{"formula": "GaCo₄Mn₃", "sg": "#139", "xc": "r2SCAN meta-GGA", "position of the lowest plasmon resonance [eV]": 15.89, "hyperbolic window width [eV]": 0.00}
{"formula": "Pd₄La₃P₄", "sg": "#71", "xc": "r2SCAN meta-GGA", "position of the lowest plasmon resonance [eV]": 13.43, "hyperbolic window width [eV]": 0.26}